Simulation summary

aluminum self-interstitial diffusing along the symmetrical Σ3 (111)[11̄0] tilt boundary in CsCl-structured RhAl by RPBE (remark: not checked against measurements) → segregation energy referenced to the identical defect in bulk RhAl (negative values favor segregation) -6.14 eV